At the r²SCAN level, CuNiP2 (P-3m1) shows a theoretical density of 5.766 g/cm3, a nearest-neighbor distance averaged over all atoms of 2.326 Å, a length of lattice vector a of 3.544 Å, a c-axis length of 4.877 Å and a ⟨d⟩ from the P site to its 6 NNs of 2.388 Å.

According to HSE, NbGaO4 (C2/m) has a calculated direct band gap of 5.426 eV.

According to TM, PtIrBa2O6 (Fm-3m) (remark: not the ground state; doubtful: it includes the strain energy of another functional's geometry) has a formation energy from the elements of -1.54 eV/atom.

At the r²SCAN level, InGeTe2 (R-3m) (-1.5% biaxial strain in the (0001) plane) (remark: doubtful) shows an E_strain of 2.864 meV per atom.

At the PET-OMAD-S (machine-learned potential) level, TaNbCu3Ag3 (P4mm) (remark: without LO-TO splitting) shows a top zone-centre optical mode of 232 cm⁻¹.

According to r²SCAN, CrNb3C4 (Pm-3m) (+1% biaxial strain in the (001) plane) has a DOS within ~0.2 eV of E_F of 0.310 states/eV per atom, a spin polarisation in the vicinity of the Fermi level of 2.12 %, a maximum local spin moment of 2.385 Bohr magnetons, an E_strain of 4.744 meV per atom and a direction-averaged in-plane stress σ_ip (positive for tension) of 6.797 GPa.

According to GGA-PBEsol, Sc2AsPSe6Te2 (P1) has a calculated direct band gap of 0.438 eV.

According to HSE, ZnCd4SeTe4 (I-4m2) (-2.25% biaxial strain in the (001) plane) has a lattice strain Δd/d_0 of the (001) planes of 2.805 %.

According to DD-r2SCANH, Rb2TeO3 (P321) has a calculated energy band gap of 6.54 eV.

According to HSE, K2RuO2F (P-3m1) (remark: without LO-TO splitting) has a top zone-centre optical mode of 495 cm⁻¹.

According to LDA, Mg2ScTi3C2Sn2 (Fmmm) (remark: doubtful: it includes the strain energy of another functional's geometry) has an enthalpy of mixing ΔH_mix from the P4/mmm end members MgSc2CSn and MgTi2CSn of 14.25 meV per atom.

According to PET-OMat-S+D3(BJ) (machine-learned potential), Ga2Al3As5 (R3m) has an elastic stiffness constant C44 of 35.37 GPa, a Poisson's ratio (Voigt–Reuss–Hill average) of 0.262, a hardness (Vickers, empirical estimate) of 6.031 GPa, a polycrystalline longitudinal sound velocity of 5.349 km/s, an aggregate shear-wave velocity V_S of 3.039 km/s and a Debye temperature derived from elastic moduli of 354.5 K.